First-principles data

Calculations on the aqueous cleavage of the Si-N bond of Si(NH2)2(OH)-NHSiH3 (a cluster model of silicon nitride) by two HF (3 further explicit waters, etchant at 1 mol/L, its parts already together, associative path) with PBE0-D3(BJ)/SMD//B3LYP-D4 (remark: this method missed its lab check) yield a G(INT3, adduct) − G(separated reactants) at 25 °C of -95.1 kJ/mol, a free energy of the adduct INT4 relative to the isolated reactants at 25 °C of -60.0 kJ/mol, a free energy of the fifth transition state (hydrogen transfer) with respect to the isolated reactants at 25 °C of -56.0 kJ/mol, a relative free energy ΔG of the adduct IM5 at 25 °C (separated reactants taken as zero) of -56.8 kJ/mol, a relative free energy of TS6 (Si-N scission, 25 °C, isolated reactants = 0) of -45.6 kJ/mol and a ΔG of the product complex vs. separated reactants (25 °C) of -120.0 kJ/mol. Calculations on the reaction of the SiO<sub>2</sub> model cluster Si(OH)F<sub>2</sub>-OSiH<sub>3</sub> with two molecules of HF in water that breaks the Si–O bond (microsolvated by 3 additional H2O, c(preassociated etchant) = 1 mol/L, associative path) with r²SCAN-D4/SMD//B3LYP-D4 (remark: this method missed its lab check; a structure keeps a stray imaginary mode) yield a G(INT3, adduct) − G(separated reactants) at 25 °C of 6.8 kJ/mol. Calculations on the aqueous cleavage of the Si-N bond of Si(OH)3-NH2 (a cluster model of silicon nitride) by NH2O⁻ (3 further explicit waters, etchant at 1 mol/L, associative path) with LC-ωPBE-D3(BJ)/SMD//B3LYP-D4 (remark: this method missed its lab check) yield a G(INT3, adduct) − G(separated reactants) at 25 °C of -13.0 kJ/mol, a TS4 Gibbs energy ΔG referenced to the separate reactants at 25 °C (Si–N bond rupture) of -5.9 kJ/mol and a ΔG of the product complex vs. separated reactants (25 °C) of -43.2 kJ/mol. Calculations on the SiF<sub>3</sub>-NHSiH<sub>3</sub> + HF reaction in water (Si–N bond breaking, silicon nitride cluster model) (3 added explicit waters, c(etchant) = 1 mol/L, along the associative path) with ωB97M-V/C-PCM//B3LYP-D4 (remark: this method missed its lab check) yield a G(INT3, adduct) − G(separated reactants) at 25 °C of -43.5 kJ/mol, a Gibbs free energy of TS4 (Si–N cleavage and H transfer) relative to the separated reactants at 25 °C of 11.2 kJ/mol and a ΔG of the product complex vs. separated reactants (25 °C) of -62.0 kJ/mol. With LC-ωPBE-D3(BJ)/SMD//B3LYP-D4, we obtain for Si–O bond cleavage in Si(OSiH<sub>3</sub>)F<sub>2</sub>-OSiH<sub>3</sub> (a cluster model of SiO<sub>2</sub>) by aqueous NH<sub>2</sub>OH attacking through its O atom (3 added explicit waters, c(etchant) = 1 mol/L, along the associative path) (remark: this method missed its lab check) a G(INT3, adduct) − G(separated reactants) at 25 °C of 40.9 kJ/mol, a free energy of the adduct INT4 relative to the isolated reactants at 25 °C of 38.6 kJ/mol, a TS4 Gibbs energy ΔG referenced to the separate reactants at 25 °C (Si–O bond rupture) of 45.1 kJ/mol and a ΔG of the product complex vs. separated reactants (25 °C) of 15.0 kJ/mol. Calculations on the splitting in aqueous solution, by the F⁻ anion with the NH<sub>4</sub>⁺ cation, of the Si–N bond in the Si(NH<sub>2</sub>)<sub>3</sub>-N(SiH<sub>3</sub>)<sub>2</sub> cluster used to model silicon nitride (microsolvated by 3 additional H2O, c(preassociated etchant) = 1 mol/L, associative path) with PBE0-D3(BJ)/SMD//B3LYP-D4 (remark: this method missed its lab check) yield a G(INT3, adduct) − G(separated reactants) at 25 °C of -14.8 kJ/mol, a TS4 Gibbs energy ΔG referenced to the separate reactants at 25 °C (Si–N bond rupture) of 50.0 kJ/mol and a ΔG of the product complex vs. separated reactants (25 °C) of -38.9 kJ/mol. With r²SCAN-D4/SMD//B3LYP-D4, we obtain for the H2NCH2CH2NH2-assisted aqueous reaction Si(NH<sub>2</sub>)<sub>2</sub>(OH)-NHSiH<sub>3</sub> + H2O (Si–N cleavage, silicon nitride cluster model) (3 added explicit waters, c(etchant) = 1 mol/L, along the associative path) (remark: this method missed its lab check) a G(INT3, adduct) − G(separated reactants) at 25 °C of 7.4 kJ/mol, a TS4 Gibbs energy ΔG referenced to the separate reactants at 25 °C (Si–N bond rupture) of 18.6 kJ/mol and a ΔG of the product complex vs. separated reactants (25 °C) of -26.0 kJ/mol. Calculations on Si-N bond breaking by HF<sub>2</sub>⁻ (aqueous, SiO_xN_y cluster model Si(OSiH<sub>3</sub>)<sub>2</sub>(NH<sub>2</sub>)-NHSiH<sub>3</sub>) (3 added explicit waters, c(etchant) = 1 mol/L, along the associative path) with ωB97M-V/C-PCM//B3LYP-D4 (remark: this method missed its lab check) yield a G(INT3, adduct) − G(separated reactants) at 25 °C of 14.0 kJ/mol, a Gibbs free energy of the fourth transition state (H transfer) relative to the separated reactants at 25 °C of 22.8 kJ/mol, a free energy of the adduct INT4 relative to the isolated reactants at 25 °C of 21.7 kJ/mol, a G<sub>rel</sub> of the 5th TS (Si-N bond scission, T = 25 °C, referenced to separated reactants) of 22.7 kJ/mol and a ΔG of the product complex vs. separated reactants (25 °C) of -45.3 kJ/mol. Calculations on the aqueous cleavage of the Si-N bond of Si(OH)3-N(SiH3)2 (a cluster model of silicon nitride) by HF with H3PO4 (3 further explicit waters, etchant at 1 mol/L, its parts already together, associative path) with LC-ωPBE-D3(BJ)/SMD//B3LYP-D4 (remark: this method missed its lab check) yield a G(INT3, adduct) − G(separated reactants) at 25 °C of 35.5 kJ/mol, a Gibbs free energy of the fourth transition state (H transfer) relative to the separated reactants at 25 °C of 41.1 kJ/mol, a free energy of the adduct INT4 relative to the isolated reactants at 25 °C of 6.6 kJ/mol, a G<sub>rel</sub> of the 5th TS (Si-N bond scission, T = 25 °C, referenced to separated reactants) of 12.0 kJ/mol and a ΔG of the product complex vs. separated reactants (25 °C) of -28.1 kJ/mol. Calculations on the aqueous cleavage of the Si-O bond of SiF3-OSi(OH)3 (a cluster model of SiO2) by two HF (3 further explicit waters, etchant at 1 mol/L, its parts already together, associative path) with PBE0-D3(BJ)/SMD//B3LYP-D4 (remark: this method missed its lab check) yield a G(INT3, adduct) − G(separated reactants) at 25 °C of -0.1 kJ/mol, a TS4 Gibbs energy ΔG referenced to the separate reactants at 25 °C (Si–O bond rupture) of 7.3 kJ/mol and a ΔG of the product complex vs. separated reactants (25 °C) of -9.6 kJ/mol. Calculations on the SiON wet-etch step in which H<sub>3</sub>PO<sub>4</sub> cleaves the Si-O bond of the model cluster Si(OSiH<sub>3</sub>)<sub>2</sub>(NH<sub>2</sub>)-OSiH<sub>3</sub> in water (3 added explicit waters, c(etchant) = 1 mol/L, along the associative path) with r²SCAN-D4/SMD//B3LYP-D4 (remark: this method missed its lab check) yield a G(INT3, adduct) − G(separated reactants) at 25 °C of 14.2 kJ/mol, a free energy of the adduct INT4 relative to the isolated reactants at 25 °C of 14.9 kJ/mol, a TS4 Gibbs energy ΔG referenced to the separate reactants at 25 °C (Si–O bond rupture) of 26.4 kJ/mol and a ΔG of the product complex vs. separated reactants (25 °C) of -7.4 kJ/mol. Calculations on the reaction of the HfO<sub>2</sub> model cluster Hf(OH)<sub>3</sub>-OHf(OH)<sub>3</sub> with two molecules of HF in water that breaks the Hf–O bond (3 extra explicit H2O, [preassociated etchant] = 1 M, via initial coordination of the entering group to the metal) with LC-ωPBE-D3(BJ)/SMD//B3LYP-D4 (remark: this method missed its lab check; includes the metal's uptake of water; the metal may hold too few waters; forms with a further bridge, which can be much lower, were left out) yield a Gibbs free energy of the third intermediate (bond intact, new non-water ligand on the metal) relative to the separated reactants at 25 °C of -155.9 kJ/mol, a TS4 Gibbs energy ΔG referenced to the separate reactants at 25 °C (Hf–O bond rupture) of -148.1 kJ/mol and a ΔG of the product complex vs. separated reactants (25 °C) of -186.6 kJ/mol.